{"compound": "TiZrCu", "space_group": "I4mm", "system": "on the lattice of HfZrCu", "method": "PW91", "N(E) within ~0.2 eV of EF [states/eV per atom]": 0.673, "average vF [10⁵ m/s]": 3.120}
{"compound": "TiReSi", "space_group": "P-62m", "system": "+2% uniaxial strain along [0001]", "method": "LDA", "N(E) within ~0.2 eV of EF [states/eV per atom]": 0.265}
{"compound": "WC-type tantalum(IV) carbide", "space_group": "No. 187", "method": "r2SCAN", "N(E) within ~0.2 eV of EF [states/eV per atom]": 0.789, "average vF [10⁵ m/s]": 3.829}
{"compound": "ScCo₆InN₂", "space_group": "No. 123", "method": "RPBE", "N(E) within ~0.2 eV of EF [states/eV per atom]": 0.569, "spin polarization around the Fermi energy [%]": -21.68, "largest local spin magnetic moment μ_spin [μB]": 0.969}
{"compound": "FePt₃Si₄", "space_group": "No. 146", "method": "LDA", "N(E) within ~0.2 eV of EF [states/eV per atom]": 0.444}
{"compound": "WCrP₂I₂", "space_group": "No. 187", "system": "at the lattice parameters of WMoP₂I₂", "method": "rev-vdW-DF2", "remark": "doubtful", "N(E) within ~0.2 eV of EF [states/eV per atom]": 0.713}
{"compound": "CoNiO₂", "space_group": "No. 166", "system": "uniaxially strained by +1.5% along [0001]", "method": "LDA", "N(E) within ~0.2 eV of EF [states/eV per atom]": 0.605, "average vF [10⁵ m/s]": 1.553, "spin polarization around the Fermi energy [%]": -87.94, "largest local spin magnetic moment μ_spin [μB]": 2.216}
{"compound": "rock-salt zirconium monoarsenide", "method": "r2SCAN", "N(E) within ~0.2 eV of EF [states/eV per atom]": 0.495, "average vF [10⁵ m/s]": 7.487}